First-principles data

amorphous InGaZnO_x (In/Ga/Zn molar ratio 3/1/2), O atom (bonded to 2 In and 1 Ga; 3.37 Å from the defect) at an O vacancy with one H 2.1 Å away (charge -1; as H on metal; the missing O was bonded to 3 In; the metals nearest to the vacant site are In at 1.8 Å, In at 2.1 Å, In at 2.5 Å, In at 3.7 Å and In at 3.7 Å) | LAK on r2SCAN geometries (remark: such values missed their lab check; a learned potential made the glass; the structure isn't a minimum in HSE06; it may ionize in a larger cell; metals trap two of the electrons, and in HSE06 such forms are almost never as stable as charge +1) | ¹⁷O quadrupolar coupling constant C_Q: 4.88 MHz
InGaZnO4 in a low-density amorphous state at 5.24 g/cm³, O atom (bonded to 3 In and 1 Zn; 3.53 Å from the defect) at interstitial H (charge +1; as a hydroxyl; nearest metals Zn at 2.4 Å, Zn at 2.4 Å, Zn at 2.7 Å, In at 2.8 Å and Ga at 2.9 Å) | DFT-r2SCAN (remark: such values missed their lab check; a learned potential made the glass; includes a lasting rearrangement of the glass) | ¹⁷O quadrupolar coupling constant C_Q: -2.99 MHz | asymmetry parameter η of the electric field gradient tensor: 0.27
In2O3 with an amorphous structure, O atom (bonded to 3 In at 2.09 to 2.14 Å), quenched sample no. 7, free of defects | DFT-r2SCAN (remark: such values missed their lab check; a learned potential made the glass) | ¹⁷O quadrupolar coupling constant C_Q: 4.16 MHz | asymmetry parameter η of the electric field gradient tensor: 0.84
amorphous InGaZnO_x (In/Ga/Zn molar ratio 1/2/1), O atom (bonded to 2 In, 1 Ga and 1 Zn; 2.99 Å from the defect) at an O vacancy holding two H (charge 0; as two H on metals; the missing O was bonded to 2 Ga and 1 Zn; nearest metals Zn at 1.7 Å, Ga at 1.9 Å, Ga at 2.1 Å, Ga at 3.1 Å and Zn at 3.3 Å) | HSE06 on r2SCAN geometries (remark: such values missed their lab check; a learned potential made the glass) | ¹⁷O quadrupolar coupling constant C_Q: 1.50 MHz
amorphous In-Ga-O with In:Ga = 1:2, O atom (bonded to 3 Ga; 2.71 Å from the defect) at an O vacancy with two H 3.5 and 4.1 Å away (charge 0; as two H on metals; the missing O was bonded to 1 In and 2 Ga; the metals nearest to the vacant site are Ga at 2.0 Å, In at 2.0 Å, Ga at 2.3 Å, In at 3.0 Å and In at 3.5 Å) | LAK on r2SCAN geometries (remark: such values missed their lab check; a learned potential made the glass) | ¹⁷O quadrupolar coupling constant C_Q: 4.59 MHz
amorphous Ga-Zn oxide (Ga:Zn = 1:2), O atom (bonded to 1 Ga and 3 Zn at 1.88 to 2.15 Å) (the lower in coupling of 2 such), defect-free, quenched sample 3 | HSE06 on r2SCAN geometries (remark: such values missed their lab check; a learned potential made the glass) | ¹⁷O quadrupolar coupling constant C_Q: -2.75 MHz
amorphous InGaZnO_x (In/Ga/Zn molar ratio 1/4/1), O atom (bonded to 2 In, 1 Ga and 1 Zn; to 1 In, 1 Ga and 1 Zn without the defect; 2.54 Å from the defect) at an O vacancy with one H 2.0 Å away (charge -1; as H on metal; the missing O was bonded to 1 In and 2 Ga; the metals nearest to the vacant site are Ga at 1.5 Å, In at 1.6 Å, Ga at 2.3 Å, Ga at 3.3 Å and Zn at 3.6 Å) | LAK on r2SCAN geometries (remark: such values missed their lab check; a learned potential made the glass; metals trap two of the electrons, and in HSE06 such forms are almost never as stable as charge +1) | ¹⁷O quadrupolar coupling constant C_Q: -3.82 MHz
amorphous Ga-Zn-O with Ga:Zn = 5:1, O atom (bonded to 2 Ga and 1 Zn; 2.27 Å from the defect) at interstitial H (charge -1; as a hydroxyl; nearest metals Ga at 2.4 Å, Ga at 2.6 Å, Zn at 2.7 Å, Ga at 3.0 Å and Ga at 3.2 Å) | HSE06 on r2SCAN geometries (remark: such values missed their lab check; a learned potential made the glass; metals trap two of the electrons; includes a lasting rearrangement of the glass) | ¹⁷O quadrupolar coupling constant C_Q: 5.70 MHz
amorphous InGaZnO_x (In/Ga/Zn molar ratio 2/1/3), O atom (of a hydroxyl; neighbours Zn at 2.01 Å (which has 5 O), Zn at 2.01 Å (4 O), Zn at 2.02 Å (4 O); H at 0.971 Å; 0.97 Å from the defect) at interstitial H (charge +1; as a hydroxyl; nearest metals Zn at 2.2 Å, Zn at 2.4 Å, Zn at 2.4 Å, Zn at 2.5 Å and Zn at 3.2 Å) | DFT-r2SCAN (remark: such values missed their lab check; a learned potential made the glass; includes a lasting rearrangement of the glass) | ¹⁷O quadrupolar coupling constant C_Q: -5.40 MHz | asymmetry parameter η of the electric field gradient tensor: 0.25
amorphous In-Zn-O with In:Zn = 1:3, O atom (bonded to 1 In and 3 Zn; 2.90 Å from the defect) at an O vacancy with one H 3.4 Å away (charge -1; as H on metal; the missing O was bonded to 4 Zn; the metals nearest to the vacant site are In at 1.8 Å, Zn at 1.9 Å, Zn at 1.9 Å, Zn at 2.7 Å and Zn at 3.1 Å) | LAK on r2SCAN geometries (remark: such values missed their lab check; a learned potential made the glass; it may ionize in a larger cell; metals trap two of the electrons, and in HSE06 such forms are almost never as stable as charge +1) | ¹⁷O quadrupolar coupling constant C_Q: -2.02 MHz
amorphous In-Ga-Zn oxide (In:Ga:Zn = 5:1:6), O atom (bonded to 2 In and 2 Zn at 1.98 to 2.35 Å), defect-free, quenched sample 7 | DFT-r2SCAN (remark: such values missed their lab check; a learned potential made the glass) | ¹⁷O quadrupolar coupling constant C_Q: 2.23 MHz | asymmetry parameter η of the electric field gradient tensor: 0.79
amorphous InGaZnO_x (In/Ga/Zn molar ratio 1/3/6), O atom (bonded to 2 In and 2 Zn; 2.93 Å from the defect) at an O vacancy (charge +2; the missing O was bonded to 3 In and 1 Zn; nearest metals Zn at 2.4 Å, In at 2.4 Å, In at 2.5 Å, In at 2.7 Å and In at 2.9 Å) | HSE06 on r2SCAN geometries (remark: such values missed their lab check; a learned potential made the glass; includes a lasting rearrangement of the glass; the sign means little, as η is near 1) | ¹⁷O quadrupolar coupling constant C_Q: -4.47 MHz
amorphous In-Ga-O with In:Ga = 2:1, O atom (bonded to 1 In and 2 Ga; to 2 In and 2 Ga without the defect; 3.68 Å from the defect) at an O vacancy holding two H (charge +2; as one H on metal and a hydroxyl; the missing O was bonded to 1 In and 2 Ga; nearest metals Ga at 1.8 Å, Ga at 2.0 Å, In at 2.6 Å, In at 3.3 Å and In at 3.3 Å) | DFT-r2SCAN (remark: such values missed their lab check; a learned potential made the glass; includes a lasting rearrangement of the glass) | ¹⁷O quadrupolar coupling constant C_Q: -3.32 MHz | asymmetry parameter η of the electric field gradient tensor: 0.84
amorphous Ga-Zn oxide (Ga:Zn = 2:1), O atom (bonded to 2 Ga and 1 Zn; 3.86 Å from the defect) at an O vacancy holding two H (charge +2; as one H on metal and a hydroxyl; the missing O was bonded to 2 Ga and 1 Zn; nearest metals Ga at 1.7 Å, Zn at 2.0 Å, Ga at 2.5 Å, Zn at 2.9 Å and Ga at 3.1 Å) | DFT-r2SCAN (remark: such values missed their lab check; a learned potential made the glass; includes a lasting rearrangement of the glass) | ¹⁷O quadrupolar coupling constant C_Q: 5.31 MHz | asymmetry parameter η of the electric field gradient tensor: 0.78
amorphous InGaZnO_x (In/Ga/Zn molar ratio 3/2/1), O atom (bonded to 2 In, 1 Ga and 1 Zn at 1.87 to 2.21 Å), quenched sample no. 3, free of defects | HSE06 on r2SCAN geometries (remark: such values missed their lab check; a learned potential made the glass; the sign means little, as η is near 1) | ¹⁷O quadrupolar coupling constant C_Q: -2.93 MHz
amorphous Ga-Zn-O with Ga:Zn = 1:1, O atom (bonded to 2 Ga and 2 Zn; to 2 Ga and 1 Zn without the defect; 3.00 Å from the defect) at an O vacancy (charge +2; the missing O was bonded to 2 Ga and 1 Zn; nearest metals Ga at 2.0 Å, Ga at 2.1 Å, Zn at 2.1 Å, Ga at 2.2 Å and Ga at 3.2 Å) | HSE06 on r2SCAN geometries (remark: such values missed their lab check; a learned potential made the glass; includes a lasting rearrangement of the glass) | ¹⁷O quadrupolar coupling constant C_Q: 3.58 MHz
amorphous In-Ga-O with In:Ga = 1:5, O atom (bonded to 3 Ga; 2.05 Å from the defect) at an O vacancy with two H 3.9 and 4.1 Å away (charge 0; as two H on metals; the missing O was bonded to 3 Ga; the metals nearest to the vacant site are Ga at 2.1 Å, Ga at 2.1 Å, Ga at 2.8 Å, Ga at 2.9 Å and Ga at 2.9 Å) | DFT-r2SCAN (remark: such values missed their lab check; a learned potential made the glass; includes a lasting rearrangement of the glass) | ¹⁷O quadrupolar coupling constant C_Q: 6.32 MHz | asymmetry parameter η of the electric field gradient tensor: 0.45
amorphous In-Ga-O with In:Ga = 1:1, O atom (bonded to 4 In at 2.12 to 2.26 Å), quenched sample no. 5, free of defects | HSE06 on r2SCAN geometries (remark: such values missed their lab check; a learned potential made the glass; the sign means little, as η is near 1) | ¹⁷O quadrupolar coupling constant C_Q: 2.79 MHz
amorphous In-Ga-O with In:Ga = 3:1, O atom (bonded to 2 In and 2 Ga; to 1 In and 2 Ga without the defect; 3.89 Å from the defect) at interstitial H (charge +1; as a hydroxyl; nearest metals Ga at 2.5 Å, In at 2.5 Å, Ga at 2.7 Å, In at 2.7 Å and Ga at 3.0 Å) | DFT-r2SCAN (remark: such values missed their lab check; a learned potential made the glass; includes a lasting rearrangement of the glass) | ¹⁷O quadrupolar coupling constant C_Q: -1.94 MHz | asymmetry parameter η of the electric field gradient tensor: 0.34
amorphous Ga-Zn-O with Ga:Zn = 1:5, O atom (bonded to 4 Zn; 3.73 Å from the defect) at an O vacancy holding one H (charge +1; as H on metal; the missing O was bonded to 2 Ga and 1 Zn; nearest metals Ga at 1.9 Å, Ga at 2.0 Å, Zn at 2.6 Å, Zn at 3.0 Å and Zn at 3.4 Å) | DFT-r2SCAN (remark: such values missed their lab check; a learned potential made the glass; the sign means little, as η is near 1) | ¹⁷O quadrupolar coupling constant C_Q: 2.60 MHz | asymmetry parameter η of the electric field gradient tensor: 0.93
amorphous In-Ga-Zn oxide (In:Ga:Zn = 10:1:1), O atom (bonded to 3 In at 2.10 to 2.14 Å), defect-free, quenched sample 7 | DFT-r2SCAN (remark: such values missed their lab check; a learned potential made the glass) | ¹⁷O quadrupolar coupling constant C_Q: 2.77 MHz | asymmetry parameter η of the electric field gradient tensor: 0.39
amorphous Ga2O3, O atom (bonded to 3 Ga at 1.83 to 2.16 Å), defect-free, quenched sample 5 | HSE06 on r2SCAN geometries (remark: such values missed their lab check; a learned potential made the glass) | ¹⁷O quadrupolar coupling constant C_Q: 6.27 MHz
amorphous In-Ga-Zn oxide (In:Ga:Zn = 2:3:1), O atom (bonded to 2 In and 1 Zn; 3.47 Å from the defect) at interstitial H (charge +1; as a hydroxyl; nearest metals Zn at 2.3 Å, Ga at 2.6 Å, In at 2.6 Å, In at 2.7 Å and Ga at 2.9 Å) | DFT-r2SCAN (remark: such values missed their lab check; a learned potential made the glass) | ¹⁷O quadrupolar coupling constant C_Q: -2.44 MHz | asymmetry parameter η of the electric field gradient tensor: 0.59
amorphous In-Ga-Zn oxide (In:Ga:Zn = 2:1:2), O atom (bonded to 3 In; 3.94 Å from the defect) at interstitial H (charge +1; as a hydroxyl; nearest metals Zn at 2.5 Å, In at 2.7 Å, Zn at 2.7 Å, In at 2.8 Å and In at 3.5 Å) | LAK on r2SCAN geometries (remark: such values missed their lab check; a learned potential made the glass; includes a lasting rearrangement of the glass; the sign means little, as η is near 1) | ¹⁷O quadrupolar coupling constant C_Q: -2.64 MHz